Calculated properties

crystal  space group  theory  net moment [μB/atom]
TiF2  Pnma, No. 62  r2SCAN  0.00
Ag2MnTeO6  R3  r2SCAN+U+rVV10  0.30
Cu3O  P-31m  SCAN  0.00
Mg5Zn2O7  R-3m, No. 166  HSE06  0.00